Computed values

r2SCAN+rVV10 gives Pd₂SnRuTe₆ [No. 11] an average volume per atom of 24.6 Å³/atom. r2SCAN meta-GGA gives AgNOF₄ [No. 14] (species: F2) a mean ΔE for complete F₂ loss of 3.02 eV per molecule and a total mass fraction releasable as F₂ of 35.5 %. r2SCAN meta-GGA predicts that Ba₂V₂Se₅ [No. 2] has a formation enthalpy of -1.57 eV per atom. r2SCAN meta-GGA gives LiMnC [P4/nmm] an average volume per atom of 10.9 Å³/atom. r2SCAN meta-GGA predicts that CuPd₂F₆ [No. 14] has a formation enthalpy of -1.55 eV per atom. PBEsol+DMFT at 600 K with U = 4 eV and a fixed double counting predicts that NiPd₅Te [No. 123] (u: 4.0, double counting: fixed, bands: pbesol, kelvin: 600) has a relative DMFT spectral weight of the magnetic ions at the poorer gap edge (taken as 0 for no gap or a gap set by a wide band) of 0.00 %. r2SCAN+rVV10 predicts that the (100) Zn₄P₂S surface [No. 137] has a specific surface energy of 0.82 J/m2. r2SCAN meta-GGA predicts that CuIn2WO4 [P-1] has a ρ of 8.11 g/cc, an energy above the lowest-energy combination of other phases of 76 meV per atom, a cohesive energy per atom of 5.01 eV per atom and a total DOS at the Fermi energy of 0.09 per eV per atom.